Simulation summary

Formula; Symmetry; Case; Theory; Remark; Result
silver (111) surface, bare before adsorption, with 6.9 × 10¹⁴ S atoms/cm² adsorbed; -; surface area of 0.86 nm² per cell; RPBE//r2SCAN+rVV10; "a rebuilt layer, which a real surface needn't reach; r2SCAN+rVV10 missed its lab check on level shifts"; "φ 4.72 eV; Δφ vs. the unmodified surface 0.46 eV"
bare amorphous Al2O3; -; ligand transfer O* + Hacnac → O-H* + acnac* (acnac = 4-iminopent-2-en-2-olate), which hands acnac to a top Al atom (originally bonded to 3 O), 1.11 nm² cell; HSE06-D3(BJ)//r2SCAN+rVV10; "not checked against measurements; one patch of a glass that a learned potential made"; "reaction barrier with respect to the adsorbed reactant 0.19 eV; ETS relative to the separated reactants -1.97 eV; backward reaction barrier 0.53 eV; effective activation energy Ea,eff (largest uphill climb from any state to a later one) 0.19 eV"
non-crystalline In-Zn oxide of metal composition In:Zn = 1:5; -; "Zn atom (bonded to 4 O; 3.93 Å from the defect) at an O vacancy holding one H (charge -1; as H on metal; the missing O was bonded to 4 Zn; nearest metals Zn at 1.7 Å, Zn at 1.8 Å, Zn at 1.9 Å, Zn at 2.1 Å and Zn at 3.2 Å)"; DFT (r2SCAN); "not checked against measurements; a learned potential made the glass; it may ionize in a larger cell; metals trap two of the electrons, and in HSE06 such forms are almost never as stable as charge +1; without the cell's charged background, about 0.2 eV higher per unit of positive charge; with the core hole its sign may differ"; "initial-state Zn 1s core-level binding energy shift relative to the Zn average in the defect-free film -0.20 eV; initial-state chemical shift of the Zn 1s XPS binding energy from the same atom's defect-free value 0.02 eV"
bare (110)-oriented Mo; -; "band of the rock of CH3 bonded to C (mixed with the symmetric N-C stretch of CH bonded to two C and N; the 5th highest in wavenumber of 8 such; one mode per cell) at the reacting site after the step SiH3(NiPr2) → SiH3* + NiPr2*, in-plane cell area of 1.1 nm²"; r2SCAN+rVV10; "such values missed their lab check in r2SCAN+rVV10; the product may have lower forms"; "harmonic frequency ω 655 cm⁻¹; harmonic wavenumber with deuterium substituted for hydrogen 545 cm⁻¹"
Ti2AlN; P63/mmc, no. 194; point defect Zn_Al; optB86b-vdW on r2SCAN geometries; not checked against measurements; dissolution energy of Zn with elemental bulk Zn and Al as reference states 0.52 eV
Ru(0001) (clean surface); -; ordered monolayer of C6H6O (R-OH → RO* + ½ H2, R = phenyl), molecules packed at 4.54 per nm², 2 to a cell; r2SCAN+rVV10 on rev-vdW-DF2 geometries; not checked against measurements; "per-molecule reaction energy ΔEr (from the uncoated surface and gaseous reactant, ΔEr < 0 favorable) -1.19 eV; bare-surface work function Φ0 5.16 eV"
clean Si(100)-p(2×2) surface with asymmetric dimers; -; "C atom (bonded to 3 H and C; one of 6 alike) of intact adsorbed SiH2(NHtBu)2, adsorption density 0.42 nm⁻²"; HSE06 ΔSCF on r2SCAN+rVV10 geometries; "its lab check passed, but had no case like this; at best metastable, as a reacted form is lower"; EB(C 1s) (adsorbate-free surface E_vac = 0, calibrated to one experimental line) 289.62 eV
non-crystalline Ga-Zn oxide of metal composition Ga:Zn = 1:5; -; "Zn atom (bonded to 4 O; 3.43 Å from the defect) at an O vacancy (charge 0; the missing O was bonded to 1 Ga and 2 Zn; nearest metals Zn at 1.6 Å, Zn at 1.6 Å, Ga at 1.6 Å, Zn at 3.2 Å and Zn at 3.4 Å)"; LAK on r2SCAN geometries; "such values missed their lab check; a learned potential made the glass"; C_Q (e²qQ/h) of ⁶⁷Zn 22.2 MHz
Al; Fm-3m, no. 225; vacancy-mediated migration of Si, replacing aluminum, with an aluminum-site vacancy as its partner; DFT (r2SCAN); not checked against measurements; "migration barrier in all three dimensions 0.70 eV; highest saddle-point energy for solute jumps, relative to the most stable solute–vacancy pair 0.63 eV; impurity–vacancy binding energy (positive if attractive) 0.08 eV"
(-111)-oriented monoclinic ZrO2 after surface hydroxylation (4.5 × 10¹⁴ OH/cm² in bridging sites); -; "C atom (bonded to 3 H and N; one of 6 alike) of intact adsorbed ZrCp(NMe2)3, adsorption density 0.75 nm⁻²"; PBEsol ΔSCF on r2SCAN+rVV10 geometries; "not checked against measurements; partly dissociated, with a bond stretched by over 18%; a bond of the surface opens"; C 1s XPS peak shift on the binding-energy scale, referenced to the C site bonded to 3 H and N in the gas-phase ZrCp(NMe2)3 precursor -1.17 eV
4H-SiC; P63mc; interstitial C next to interstitial O, net spin 0 μB at charge 0 and 1 μB at charge -1, in a metastable form at charge 0; DFT (r2SCAN); such energies were too low in their lab check; "classical (Franck-Condon) emission energy for radiative electron capture at charge 0 0.68 eV; vertical optical ionization energy, electron to the conduction band, initial charge state -1 1.56 eV; classical (Franck-Condon) emission energy for radiative hole capture at charge -1 1.05 eV; vertical photoionization energy for hole emission from charge state 0 1.93 eV"
pristine (010) facet of Pnma NiSi (smallest lattice constant b); -; "surface Ni atom (bonded to 4 Si, and to C and Ni of the adsorbate; 0.3 Å above the adsorbate-free surface's top heavy atom) beside intact adsorbed Ni(CO)4, adsorption density 0.89 nm⁻²"; RPBE ΔSCF on r2SCAN+rVV10 geometries; "its lab check passed, but had no case like this; the thin slab distorts; the surface is metastable, as it has a lower form; partly dissociated, with a bond stretched by over 18%; at best metastable, as a reacted form is lower"; Ni 2p3/2 binding energy shift relative to the substrate peak 0.06 eV
N-doped Pca2₁ ZrO2 with N substituting on 3.12% of the anion sublattice and compensating O vacancies on 1.56% of O sites; -; coherent with the polar phase's (111) plane at +2% biaxial strain, in its own energetically preferred orientation, Zr32O61N2 simulation cell; r2SCAN+rVV10; not checked against measurements; computed energy band gap (counting any defect levels) 3.6 eV
rutile TiO2; -; substitutional vanadium on the Ti site, in the q = +1 charge state; DFT (r2SCAN); such values missed their lab check; "initial-state O 1s core-level binding-energy shift relative to the perfect crystal, averaged over 2 atoms 3.5 Å from the defect center 0.00 eV; initial-state O 1s core-level binding energy shift relative to the pristine crystal for an atom 4.1 Å from the defect center -0.07 eV; initial-state O 1s core-level binding-energy shift relative to the perfect crystal, averaged over 2 atoms 5.3 Å from the defect center 0.09 eV"
alpha-quartz SiO2; P3221, no. 154; C_Si–F_O center, net spin moment: 0 μB for charge +1, 1 μB for charge 0, metastable defect configuration for charge +1; DD-r2SCAN; "it has rearranged away from the named sites; such values missed their lab check"; "classical (Franck-Condon) emission energy for radiative electron capture at charge +1 1.87 eV; vertical optical ionization energy, electron to the conduction band, initial charge state 0 6.81 eV; classical (Franck-Condon) emission energy for radiative hole capture at charge 0 3.77 eV; vertical photoionization energy for hole emission from charge state +1 8.71 eV"
sandwich of non-crystalline SiO2 between TiN(001) slabs (oxygen content raised by 1.7 atoms per nm²); -; "Si atom (bonded to 2 O at 1.63 to 1.71 Å, 1 N at 1.76 Å and 1 Si at 2.56 Å; 1.4 Å from the defect's centre; 2.0 Å into the amorphous SiO2 from the electrode's outer plane) at an O vacancy (2.0 Å into the amorphous SiO2 from the electrode's outer plane) in a stack"; PBEsol ΔSCF on r2SCAN geometries; "atoms' shifts narrowly missed their lab check; one small model of the interface; the shift's zero is unsure by a few tenths of an eV; the frozen core made Si's shifts 12% too large in test molecules"; "Si 2p core-level shift relative to the mean binding energy 3 to 5.5 Å from the metal in defect-free amorphous SiO2 -1.17 eV; initial-state binding-energy shift ΔE_init of Si 2p w.r.t. the site average in pristine a-SiO2 at a distance of 3 to 5.5 Å from the metal 0.01 eV; final-state component of the Si 2p CLS vs. the mean line in defect-free a-SiO2 at 3–5.5 Å from the metal -1.18 eV"